| compound | space group | case | theory | remark | surface energy [J/m2] |
|---|---|---|---|---|---|
| Ag3VO4 | I-42m | (213) surface | DFT (r2SCAN) | perhaps lowered by a distortion | 0.4 |
| Ti₂Mo₂Tc₂Al(011̄2) surface | R3̄m, #166 | - | DFT (r2SCAN) | - | 2.6 |
| VO₂F(110) surface | P2₁/c, #14 | - | r²SCAN+rVV10 | - | 0.4 |
| Li₃Ga₂N₃(0001) surface | R3̄m, #166 | - | DFT (r2SCAN) | - | 0.7 |
| Ce2Ta2C3 | C2/m | (31-1) surface | DFT (r2SCAN) | - | 1.5 |
| Ti₇WRu₆(32̄1̄2) surface | R3̄, #148 | - | DFT (r2SCAN) | - | 2.8 |
| Nb₁₀ZnAl₄(201̄) surface | P2/m, #10 | - | DFT (r2SCAN) | - | 2.4 |
| GaCrO₃(100) surface | C2/m, #12 | - | DFT (r2SCAN) | - | 1.0 |